crystal  symmetry  case  theory  remark  result  experiment
BeCdZn₂Te₄ (beryllium cadmium zinc telluride)  R3m  -  DFT-PBEsol  -  lowest zone-center optical phonon frequency (negative if imaginary) 27.76 cm^-1  -
Al₄N₃P  Pm  biaxial ε_∥ = -1.5%, (001) plane  DFT-HSE06  -  cell volume per atom 12.2 Å³ per atom  -
Sn₂S₃Se  P1̄  biaxially strained by +1.6% in the (100) plane, cell otherwise fixed  r²SCAN+D3(BJ)  without LO-TO splitting  top zone-centre optical mode 320 cm^-1  -
intermetallic SrCaAl  P4/nmm  at the lattice parameters of SrCaZn  DFT-r2SCAN  -  lowest zone-center optical phonon frequency (negative if imaginary) 77.93 cm^-1  -
HgPb₂CdSTe₃  Pm  -  PET-OMAD-S (machine-learned potential)  doubtful: the cell and its end members may not have kept one structure  mixing energy relative to Cd₃HgSTe₃ and Pb₃HgSTe₃ in the Pm structure 21.03 meV per atom  -
Ge2ZrTiO8  Cmm2  on the lattice of Hf2ZrTiO8  DFT-HSE06  -  calculated minimum direct band gap 3.330 eV  -
TaAlSi  P3212  -  DFT-PBEsol  -  enthalpy of formation -0.39 eV/atom  -
CaAgAs (calcium silver arsenide)  F4̄3m  -  PET-OMat-S (machine-learned potential)  -  enthalpy of formation -0.58 eV/atom  -
Sn₃HgS₄ (tin mercury sulfide)  Cmmm  -  DFT-r2SCAN  -  cell volume per atom 23.5 Å³ per atom  -
Sc3Sb  Pm-3n  -  DFT-PBEsol  -  lowest zone-center optical phonon frequency (negative if imaginary) 88.56 cm^-1  -
Rb₅LiO₆ (rubidium lithium oxide)  Imm2  -  DFT-PBEsol  doubtful: the cell and its end members may not have kept one structure  mixing energy relative to RbO and LiO in the Immm structure 26.70 meV per atom  -
BiNO₂F₆  Cmmm  at p = 6 GPa  r²SCAN+D3(BJ)  -  lowest zone-center optical phonon frequency (negative if imaginary) -68.65 cm^-1  -
In2B6N5P3  P3m1  -  DFT-HSE06  -  cell volume per atom 10.3 Å³ per atom  -
Li₂AlInSe₄ (lithium aluminum indium selenide)  I4̄  -  HISS  -  cell volume per atom 24.4 Å³ per atom  -
NaLiIn2O4  I-4  -  DFT (LDA)  doubtful: it includes the strain energy of another functional's geometry  enthalpy of formation -1.84 eV/atom  -
intermetallic Hf₃AgGa₂  P4/mmm  -  DFT-PBEsol  -  compression modulus 124 GPa  -
BeC2  P42/mnm  -  vdW-DF3-opt1  -  cell volume per atom 9.3 Å³ per atom  -
SnIn4Se7  P-3m1  -  r²SCAN+rVV10  -  lowest zone-center optical phonon frequency (negative if imaginary) -59.87 cm^-1  -
Hg₃CdSe₂STe  Cm  -  WC  -  mixing energy relative to CdHg₃Se₃Te and CdHg₃S₃Te in the R3m structure 1.939 meV per atom; maximum zone-centre phonon frequency ω_max of the modelled cell 271.5 cm^-1  -
VPbO₂ (vanadium lead oxide)  R3̄m  +1% [112̄0] uniaxial strain  DFT-PBEsol  -  cell volume per atom 14.2 Å³ per atom  -
Sn₂PbZnP₃Sb  P1  biaxial ε_∥ = +1%, (100) plane  GAM  -  strain energy 0.910 meV per atom; average in-plane stress (tensile positive) 0.516 GPa  -
TiNi₂Si₂ (titanium nickel silicide)  Fmmm  -  DFT-HSE06  -  density of states N(E) averaged over approximately E_F ± 0.4 eV 0.485 states/eV per atom; maximum zone-centre phonon frequency ω_max of the modelled cell 557.0 cm^-1  -
intermetallic Co₂Pt₈ZnCd  I4/mmm  at p = 15 GPa  DFT-HSE06  -  calculated energy band gap 0.00 eV  -
In₂TeSe  P6̄m2  -  DFT (LDA)  -  enthalpy of formation -0.36 eV/atom  -
LiAg₂AsSe₄  I4̄  -  DFT-r2SCAN  -  enthalpy of formation -0.35 eV/atom  -
PbSe (lead selenide)  P3m1  -  rVV10  without LO-TO splitting  top zone-centre optical mode 111 cm^-1  PbSe (rock-salt, Fm-3m): zone-centre TO phonon = 5.5 meV
La₄Se₃SAt₄  Cm  -  DD-RSH-CAM  -  calculated energy band gap 3.45 eV  -
Sr₂LuFeO₆ (strontium lutetium iron oxide)  Fm3̄m  -  DFT-PBEsol  not the ground state; doubtful: the gap is so narrow that the bands may be inverted  hole conductivity effective mass (directional harmonic mean) 1.553 m_0  -
intermetallic V₂Sn  I4/mmm  biaxial ε_∥ = -1%, (100) plane  DFT-PBEsol  -  lowest zone-center optical phonon frequency (negative if imaginary) 183.7 cm^-1  -
MgCd₄S₅ (magnesium cadmium sulfide)  I4̄m2  -  DFT-r2SCAN  -  a-axis length 4.132 angstrom; c 29.11 angstrom; D_calc 4.239 g/cm^3; mean distance to the closest neighbouring atom 2.518 angstrom  -
kesterite ZnCu₂GeS₄  I4̄  biaxial ε_∥ = +1.5%, (110) plane  MACE-MPA-0+D3(BJ) (machine-learned potential)  -  lowest zone-center optical phonon frequency (negative if imaginary) 77.55 cm^-1  -
Y2TeS  R-3m  -  DFT-r2SCAN  -  enthalpy of formation -1.94 eV/atom  -